Relaxed structures from a DFT study of Cp adsorbed on Al/Cu-terminated θ-CuAl2(101)

They can include metastable forms and reference structures, such as a clean host or a free molecule. Learned potentials proposed many of the starting structures, and made any amorphous part.

A slab (Al48C5Cu24H5), relaxed in rev-vdW-DF2 with the first 30 atoms held:
82
Lattice="12.0884 0 0 -3.0221 11.6434 0 0 0 22.5" pbc="T T F"
Al 3.979 2.763 6
Al 10.023 2.763 6
Al 0.957 6.644 6
Al 7.001 6.644 6
Al -2.065 10.525 6
Al 3.979 10.525 6
Cu 0 1.254 6.348
Cu 6.044 1.254 6.348
Cu 3.022 5.135 6.348
Cu 9.066 5.135 6.348
Cu 0 9.016 6.348
Cu 6.044 9.016 6.348
Al 0.957 3.626 6.696
Al 7.001 3.626 6.696
Al 3.979 7.507 6.696
Al 10.023 7.507 6.696
Al 0.957 11.388 6.696
Al 7.001 11.388 6.696
Al 2.065 1.235 7.896
Al 8.11 1.235 7.896
Al -0.957 5.116 7.896
Al 5.088 5.116 7.896
Al 2.065 8.997 7.896
Al 8.11 8.997 7.896
Cu 3.022 3.607 8.244
Cu 9.066 3.607 8.244
Cu 0 7.488 8.244
Cu 6.044 7.488 8.244
Cu 3.022 11.369 8.244
Cu 9.066 11.369 8.244
Al 5.035 2.068 8.6
Al 11.125 2.08 8.611
Al 2.053 5.979 8.582
Al 8.095 5.959 8.587
Al 5.07 9.838 8.587
Al -0.952 9.858 8.592
Al 0.959 3.609 9.713
Al 7.005 3.558 9.737
Al 10.028 7.455 9.742
Al 4.002 7.441 9.754
Al 0.983 11.33 9.813
Al 7.011 11.32 9.759
Cu 9.044 2.037 10.14
Cu -0.028 5.94 10.115
Cu 6.037 5.923 10.132
Cu 3.021 9.788 10.136
Cu 9.053 9.804 10.141
Cu 2.99 2.047 10.248
Al 0.98 0.477 10.525
Al 7.003 0.476 10.525
Al 3.986 4.374 10.515
Al 9.997 4.403 10.478
Al 1.003 8.22 10.46
Al 7.002 8.259 10.505
Al 5.083 2.034 11.621
Al 11.083 2.022 11.628
Al -0.973 9.699 11.584
Al 1.994 5.851 11.653
Al 8.062 5.896 11.657
Al 5.038 9.751 11.651
Cu 9.093 0.425 12.031
Cu -0.051 4.348 11.966
Cu 6.103 4.32 12.015
Cu 3.07 8.131 12.026
Cu 9.084 8.194 12.028
Cu 3.087 0.375 12.122
Al 7.737 2.53 12.33
Al 1.646 2.647 12.287
Al -1.355 6.426 12.334
Al 4.702 6.372 12.335
Al 1.655 10.116 12.329
Al 7.694 10.265 12.343
C 2.615 0.918 14.316
C 1.83 2.14 14.36
C 3.972 1.289 14.476
H -0.825 11.565 14.462
H 4.81 0.599 14.55
H 0.776 2.17 14.646
C 4.05 2.7 14.602
C 2.757 3.225 14.556
H 4.966 3.276 14.71
H 2.483 4.274 14.654

A slab (Al48C5Cu24H5), relaxed in rev-vdW-DF2 with the first 30 atoms held:
82
Lattice="12.0884 0 0 -3.0221 11.6434 0 0 0 22.5" pbc="T T F"
Al 3.979 2.763 6
Al 10.023 2.763 6
Al 0.957 6.644 6
Al 7.001 6.644 6
Al -2.065 10.525 6
Al 3.979 10.525 6
Cu 0 1.254 6.348
Cu 6.044 1.254 6.348
Cu 3.022 5.135 6.348
Cu 9.066 5.135 6.348
Cu 0 9.016 6.348
Cu 6.044 9.016 6.348
Al 0.957 3.626 6.696
Al 7.001 3.626 6.696
Al 3.979 7.507 6.696
Al 10.023 7.507 6.696
Al 0.957 11.388 6.696
Al 7.001 11.388 6.696
Al 2.065 1.235 7.896
Al 8.11 1.235 7.896
Al -0.957 5.116 7.896
Al 5.088 5.116 7.896
Al 2.065 8.997 7.896
Al 8.11 8.997 7.896
Cu 3.022 3.607 8.244
Cu 9.066 3.607 8.244
Cu 0 7.488 8.244
Cu 6.044 7.488 8.244
Cu 3.022 11.369 8.244
Cu 9.066 11.369 8.244
Al 5.07 2.076 8.587
Al 11.137 2.095 8.592
Al 2.012 5.949 8.6
Al 8.103 5.961 8.611
Al 5.073 9.84 8.587
Al -0.969 9.86 8.582
Al 3.983 7.44 9.737
Al 10.025 7.491 9.713
Al 7.005 11.336 9.742
Al 0.982 3.568 9.813
Al 7.011 3.558 9.759
Al 0.98 11.323 9.754
Cu 3.02 2.026 10.137
Cu 9.053 2.042 10.141
Cu 6.021 5.918 10.14
Cu 3.014 9.804 10.132
Cu 9.038 9.822 10.115
Cu -0.032 5.929 10.248
Al 1.002 0.458 10.46
Al 7.002 0.497 10.505
Al 3.98 4.358 10.525
Al 10.046 4.358 10.525
Al 0.963 8.256 10.515
Al 6.974 8.285 10.477
Al 11.114 1.937 11.585
Al 2.06 5.915 11.621
Al 8.06 5.904 11.627
Al 5.037 1.989 11.651
Al -1.029 9.733 11.653
Al 5.039 9.778 11.658
Cu 3.07 0.37 12.026
Cu 9.083 0.432 12.028
Cu 6.07 4.306 12.031
Cu 3.08 8.201 12.015
Cu 9.014 8.23 11.966
Cu 0.063 4.257 12.123
Al 1.654 2.355 12.33
Al 7.694 2.503 12.343
Al 4.714 6.411 12.33
Al -1.377 6.53 12.285
Al 1.679 10.254 12.335
Al 7.71 10.308 12.334
C -0.422 4.807 14.318
C -1.197 6.036 14.36
H -0.848 3.814 14.461
C 0.938 5.167 14.479
H 1.771 4.47 14.557
H 9.839 6.075 14.646
C 1.028 6.577 14.606
C -0.261 7.113 14.558
H 1.949 7.146 14.717
H -0.528 8.165 14.655

A slab (Al48C5Cu24H5), relaxed in rev-vdW-DF2 with the first 30 atoms held:
82
Lattice="12.0884 0 0 -3.0221 11.6434 0 0 0 22.5" pbc="T T F"
Al 3.979 2.763 6
Al 10.023 2.763 6
Al 0.957 6.644 6
Al 7.001 6.644 6
Al -2.065 10.525 6
Al 3.979 10.525 6
Cu 0 1.254 6.348
Cu 6.044 1.254 6.348
Cu 3.022 5.135 6.348
Cu 9.066 5.135 6.348
Cu 0 9.016 6.348
Cu 6.044 9.016 6.348
Al 0.957 3.626 6.696
Al 7.001 3.626 6.696
Al 3.979 7.507 6.696
Al 10.023 7.507 6.696
Al 0.957 11.388 6.696
Al 7.001 11.388 6.696
Al 2.065 1.235 7.896
Al 8.11 1.235 7.896
Al -0.957 5.116 7.896
Al 5.088 5.116 7.896
Al 2.065 8.997 7.896
Al 8.11 8.997 7.896
Cu 3.022 3.607 8.244
Cu 9.066 3.607 8.244
Cu 0 7.488 8.244
Cu 6.044 7.488 8.244
Cu 3.022 11.369 8.244
Cu 9.066 11.369 8.244
Al 5.075 2.098 8.582
Al 11.117 2.078 8.587
Al 2.07 5.976 8.592
Al 8.092 5.957 8.588
Al -0.963 9.842 8.611
Al 5.035 9.83 8.6
Al 0.962 3.574 9.743
Al 7.005 11.321 9.737
Al 0.959 11.371 9.713
Al 7.024 3.56 9.754
Al 4.004 7.448 9.812
Al 10.033 7.439 9.76
Cu 9.059 2.042 10.132
Cu 2.994 2.059 10.115
Cu -0.013 5.923 10.141
Cu 6.042 5.907 10.137
Cu 9.044 9.799 10.139
Cu 2.991 9.809 10.247
Al 0.93 0.522 10.478
Al 7.008 0.493 10.515
Al 4.025 4.337 10.46
Al 10.025 4.378 10.505
Al 0.98 8.239 10.526
Al 7.003 8.238 10.524
Al 2.049 5.817 11.584
Al -1.004 9.785 11.627
Al 5.083 9.795 11.622
Al 5.015 1.97 11.655
Al 11.084 2.015 11.657
Al 8.06 5.87 11.651
Cu 9.125 0.439 12.015
Cu 2.97 0.466 11.966
Cu 0.018 4.313 12.028
Cu 6.092 4.25 12.026
Cu 9.093 8.187 12.031
Cu 3.086 8.137 12.123
Al 1.667 2.545 12.334
Al 7.724 2.491 12.336
Al 4.675 6.235 12.327
Al -1.372 6.384 12.343
Al 7.737 10.292 12.33
Al 1.651 10.415 12.285
C 2.587 8.685 14.316
C 1.839 9.932 14.358
H 2.138 7.702 14.451
C 3.952 9.015 14.488
H 4.77 8.301 14.569
C 4.073 10.423 14.62
C 2.798 10.987 14.566
H 5.578 0.4 14.665
H 0.789 9.993 14.651
H 5.006 10.97 14.738

A slab (Al48C5Cu24H5), relaxed in rev-vdW-DF2 with the first 30 atoms held:
82
Lattice="12.0884 0 0 -3.0221 11.6434 0 0 0 22.5" pbc="T T F"
Al 3.979 2.763 6
Al 10.023 2.763 6
Al 0.957 6.644 6
Al 7.001 6.644 6
Al -2.065 10.525 6
Al 3.979 10.525 6
Cu 0 1.254 6.348
Cu 6.044 1.254 6.348
Cu 3.022 5.135 6.348
Cu 9.066 5.135 6.348
Cu 0 9.016 6.348
Cu 6.044 9.016 6.348
Al 0.957 3.626 6.696
Al 7.001 3.626 6.696
Al 3.979 7.507 6.696
Al 10.023 7.507 6.696
Al 0.957 11.388 6.696
Al 7.001 11.388 6.696
Al 2.065 1.235 7.896
Al 8.11 1.235 7.896
Al -0.957 5.116 7.896
Al 5.088 5.116 7.896
Al 2.065 8.997 7.896
Al 8.11 8.997 7.896
Cu 3.022 3.607 8.244
Cu 9.066 3.607 8.244
Cu 0 7.488 8.244
Cu 6.044 7.488 8.244
Cu 3.022 11.369 8.244
Cu 9.066 11.369 8.244
Al 5.035 2.068 8.6
Al 11.125 2.08 8.611
Al 2.053 5.979 8.582
Al 8.095 5.959 8.587
Al 5.07 9.838 8.587
Al -0.952 9.858 8.592
Al 0.959 3.61 9.713
Al 7.005 3.558 9.737
Al 10.028 7.455 9.742
Al 4.002 7.441 9.754
Al 0.983 11.33 9.813
Al 7.011 11.32 9.759
Cu 9.044 2.037 10.14
Cu -0.028 5.94 10.115
Cu 6.037 5.923 10.132
Cu 3.021 9.788 10.136
Cu 9.053 9.803 10.141
Cu 2.99 2.048 10.248
Al 0.979 0.477 10.524
Al 7.003 0.476 10.525
Al 3.986 4.375 10.515
Al 9.997 4.403 10.478
Al 1.003 8.22 10.46
Al 7.002 8.259 10.505
Al 5.082 2.034 11.621
Al 11.083 2.023 11.627
Al -0.973 9.699 11.584
Al 1.994 5.851 11.653
Al 8.062 5.896 11.658
Al 5.038 9.751 11.651
Cu 9.093 0.425 12.031
Cu -0.051 4.348 11.967
Cu 6.103 4.32 12.015
Cu 3.07 8.131 12.026
Cu 9.084 8.194 12.028
Cu 3.086 0.374 12.121
Al 7.736 2.53 12.331
Al 1.647 2.648 12.286
Al -1.355 6.426 12.334
Al 4.702 6.372 12.335
Al 1.655 10.116 12.329
Al 7.694 10.265 12.343
C 2.617 0.915 14.316
C 1.824 2.131 14.36
H 4.816 0.612 14.547
C 3.972 1.296 14.473
H -0.815 11.559 14.463
H 0.77 2.155 14.642
C 4.041 2.707 14.597
C 2.744 3.223 14.552
H 4.953 3.29 14.703
H 2.462 4.27 14.651

A slab (Al48C5Cu24H5), relaxed in rev-vdW-DF2 with the first 30 atoms held:
82
Lattice="12.0884 0 0 -3.0221 11.6434 0 0 0 22.5" pbc="T T F"
Al 3.979 2.763 6
Al 10.023 2.763 6
Al 0.957 6.644 6
Al 7.001 6.644 6
Al -2.065 10.525 6
Al 3.979 10.525 6
Cu 0 1.254 6.348
Cu 6.044 1.254 6.348
Cu 3.022 5.135 6.348
Cu 9.066 5.135 6.348
Cu 0 9.016 6.348
Cu 6.044 9.016 6.348
Al 0.957 3.626 6.696
Al 7.001 3.626 6.696
Al 3.979 7.507 6.696
Al 10.023 7.507 6.696
Al 0.957 11.388 6.696
Al 7.001 11.388 6.696
Al 2.065 1.235 7.896
Al 8.11 1.235 7.896
Al -0.957 5.116 7.896
Al 5.088 5.116 7.896
Al 2.065 8.997 7.896
Al 8.11 8.997 7.896
Cu 3.022 3.607 8.244
Cu 9.066 3.607 8.244
Cu 0 7.488 8.244
Cu 6.044 7.488 8.244
Cu 3.022 11.369 8.244
Cu 9.066 11.369 8.244
Al 5.091 2.082 8.627
Al 11.09 2.076 8.598
Al 2.048 5.965 8.588
Al 8.095 5.975 8.579
Al -0.978 9.844 8.59
Al 5.062 9.841 8.582
Al 7.017 11.317 9.716
Al 0.963 3.563 9.751
Al 7.021 3.603 9.753
Al 3.984 7.447 9.751
Al 10.037 7.45 9.758
Al 0.963 11.325 9.752
Cu 3.011 2.045 10.147
Cu -0.014 5.921 10.143
Cu 6.024 5.939 10.134
Cu 3.003 9.803 10.139
Cu 9.023 2.064 10.214
Cu 9.056 9.804 10.15
Al 0.988 0.479 10.503
Al 6.992 0.509 10.523
Al 3.975 4.393 10.493
Al 10.025 4.377 10.515
Al 0.955 8.257 10.51
Al 7.019 8.262 10.489
Al 11.121 1.988 11.592
Al 8.061 5.886 11.619
Al 5.042 9.727 11.629
Al 5.066 2.023 11.669
Al 2.016 5.882 11.655
Al -0.997 9.763 11.659
Cu 3.059 0.437 12.036
Cu 9.117 0.363 11.957
Cu 0.027 4.304 12.032
Cu 6.028 4.336 11.994
Cu 3.032 8.192 12.03
Cu 9.098 8.178 12.034
Al 1.68 2.528 12.342
Al -1.357 6.388 12.338
Al 4.681 6.42 12.339
Al 1.674 10.294 12.332
Al 7.751 2.658 12.45
Al 7.719 10.243 12.351
H 9.748 3.375 14.3
H 8.723 0.86 14.356
C 8.137 1.781 14.417
C 8.699 3.122 14.453
H 6.089 1.047 14.939
C 6.787 1.879 14.869
C 7.683 3.983 14.928
H 7.777 5.062 15.042
C 6.522 3.221 15.181
H 5.563 3.619 15.507
